Simulation summary

| compound | symmetry | case | theory | remark | result |
|---|---|---|---|---|---|
| wurtzite gallium(III) nitride | - | Re dopant on a Ga site, charge +3, spin 1/2, about Cs symmetry, nucleus: N with 1 Re at 1.88 Å and 3 Ga at 2.08 to 2.09 Å, 1.88 Å from the atom with the most spin | r2SCAN on HSE06 geometries | in a test radical the isotropic part was over 25% off the all-electron value | isotropic ¹⁴N hyperfine coupling a 1.93 MHz; axial ¹⁴N hyperfine coupling b (A∥ = a + 2b) 3.93 MHz |
| wurtzite AlN | P63mc | Zr on Al's site next to interstitial N, charge -1, spin 1/2, about C1 symmetry, nucleus: N with 2 Al at 1.78 to 1.89 Å and 1 Zr at 2.04 Å, part of the defect and with the most spin | HSE06 | this charge is never the stable one | isotropic ¹⁴N hyperfine coupling a 26.7 MHz; axial ¹⁴N hyperfine coupling b (A∥ = a + 2b) 21.1 MHz; quadrupole coupling eQVzz/h of ¹⁴N 3.34 MHz; field-gradient asymmetry η 0.05; net spin on the atom (in its Voronoi cell) 0.420 electrons; net s spin on the atom (in its PAW sphere) 0.014 electrons |